Simulation summary

Formula	System	Method	Remark	Arrhenius activation energy for product desorption into the gas phase at 250 °C [eV]	250 °C desorption rate constant of the gaseous product, as log10(k/s⁻¹)
methylated amorphous SiO2 with 2.8 Si-CH3/nm² and 1.4 OH/nm² (model of SiOCH)	reaction Ru(tmm)(CO)3 → Ru(tmm)(CO)2* + CO (Ru(tmm)(CO)3 = tricarbonyl(trimethylenemethane)ruthenium) at a full inhibitor layer of HCOOH (bound by HCOOH + OH* → CHO2* + H2O; 1.4 per nm²), less one molecule per cell,, 1.45 nm² surface unit cell, gas-phase pressure of 10 Pa	transition-state theory on rev-vdW-DF2//r2SCAN+rVV10	not checked against measurements; one patch of a glass that a learned potential made; the slab may have a lower form; with estimated vibrations	0.17	12.3